Calculated properties

When a (201) slab of naquite (FeSi) is calculated with r2SCAN meta-GGA, the surface formation energy is 2.13 J/m2.
When orthorhombic BeSiAsP(010) (space group I2_12_12_1) is calculated with r2SCAN meta-GGA, the surface formation energy is 1.20 J/m2.
We ran r2SCAN meta-GGA on tetragonal Ti2Cu3(105) (space group I4/mmm) and found that its surface formation energy is 1.95 J/m2.
When the (221) surface of SiClF3 (space group Cmc21) is calculated with r2SCAN+rVV10, the surface formation energy is 0.10 J/m2.
We ran r2SCAN meta-GGA on the (101) surface of W5Mn4Ru (space group P4/mmm) and found that its surface formation energy is 2.71 J/m2.
We ran DFT (PBEsol) on the (110) surface of Nb3Ni3C (space group Fd-3m) (no spin) and found that its surface formation energy is 2.64 J/m2.
We ran r2SCAN meta-GGA on the (201) surface of Fe5Ir3 (space group Cmmm) and found that its surface formation energy is 2.67 J/m2.
We ran r2SCAN meta-GGA on orthorhombic CdCr2SeS3(121) (space group Imm2) (remark: may be polar) and found that its surface formation energy is 0.82 J/m2.
We ran r2SCAN+rVV10 on orthorhombic FeIr5(131) (space group Cmmm) and found that its surface formation energy is 2.86 J/m2.
We ran r2SCAN+rVV10 on the (021) surface of Cu2SiSe3 (space group Cc) (remark: may be polar) and found that its surface formation energy is 0.58 J/m2.
We ran r2SCAN meta-GGA on the (100) surface of BaPo (space group Fm-3m) and found that its surface formation energy is 0.27 J/m2.
When monoclinic SiO2(110) (space group C2/m) is calculated with r2SCAN meta-GGA (remark: perhaps lowered by a distortion), the surface formation energy is 0.97 J/m2. As measured, SiO2 (amorphous) has a mean surface energy of 0.26 J/m² (siloxane (Si-O-Si) surface).
We ran r2SCAN meta-GGA on the (01-11) surface of Sr2SF2 (space group P-3m1) and found that its surface formation energy is 0.42 J/m2.
We ran r2SCAN meta-GGA on hexagonal Sc3In(20-21) (space group P6_3/mmc) and found that its surface formation energy is 1.24 J/m2.
We ran r2SCAN meta-GGA on trigonal Ba3P6O6N8(11-21) (space group P-3) and found that its surface formation energy is 0.92 J/m2.
When 8H-SiC(11-21) (space group P6_3mc) is calculated with r2SCAN meta-GGA (remark: may be polar), the surface formation energy is 3.39 J/m2. In the lab, SiC (hexagonal, P63mc) shows a mean surface energy of 3 J/m².